Calculated properties

[r2SCAN+rVV10] P63mc GaN(11-20) on P21/m HfS3(001): ideal work of separation (W_sep) = 0.366 J/m², minimum interfacial distance = 2.90 angstrom, interface dipole = 0.628 eV
[r2SCAN+rVV10] fcc Al(100)/cubic SrMnO3(100) junction (remark: this method failed a lab check: work of separation): ideal work of separation (W_sep) = 4.15 J/m²